Simulation summary

When calcium niobium oxide (Ca4Nb2O9) (space group P-3m1) is calculated with r2SCAN, the density is 3.844 g/cm³, the mean distance to the nearest neighbour is 2.078 Å, the lattice constant a is 5.659 Å, the lattice constant c is 7.633 Å and the mean distance from the Ca site to its first shell of neighbours is 2.569 Å.
We ran PBEsol on Ca2ZnMoO6 (space group I4/m) and found that its density is 4.846 g/cm³, its mean distance to the nearest neighbour is 2.019 Å, its lattice constant a is 5.427 Å, its lattice constant c is 7.852 Å and its mean distance from the Ca site to its 12 nearest neighbours is 2.754 Å.
When Pb3C2Ge (space group I-4m2) is calculated with LDA, the density is 9.758 g/cm³, the mean distance to the nearest neighbour is 2.292 Å, the lattice constant a is 3.292 Å, the lattice constant c is 22.55 Å and the mean distance from the Pb site to its first shell of neighbours is 2.789 Å.
We ran PBEsol on MnNiTi2O6 (space group R3) and found that its density is 5.032 g/cm³, its mean distance to the nearest neighbour is 1.906 Å, its lattice constant a is 5.019 Å, its lattice constant c is 13.86 Å and its mean distance from the Ni site to its 6 nearest neighbours is 2.051 Å.
We ran PBEsol on BaMoS4 (space group I41/a) and found that its density is 3.682 g/cm³, its mean distance to the nearest neighbour is 2.351 Å, its lattice constant a is 6.337 Å, its lattice constant c is 16.24 Å and its mean distance from the S site to its first shell of neighbours is 2.184 Å.
When ordered Sc0.75Ga0.25N (space group Pmmm) is calculated with PBEsol, the density is 5.025 g/cm³, the mean distance to the nearest neighbour is 2.188 Å, the lattice constant a is 3.124 Å, the lattice constant b is 4.452 Å, the lattice constant c is 6.194 Å and the mean distance from the Ga site to its 6 nearest neighbours is 2.190 Å.
We ran PBEsol on PtAu (space group Pm-3m) and found that its density is 20.32 g/cm³, its mean distance to the nearest neighbour is 2.751 Å, its lattice constant a is 3.176 Å and its shortest distance from Au to another atom is 2.751 Å.
We ran PBEsol on Ca2ZrGeO6 (space group Amm2) and found that its density is 4.424 g/cm³, its mean distance to the nearest neighbour is 1.960 Å, its lattice constant a is 7.570 Å, its lattice constant b is 5.674 Å, its lattice constant c is 5.942 Å and its mean distance from the Ca site to its 5 nearest neighbours is 2.444 Å.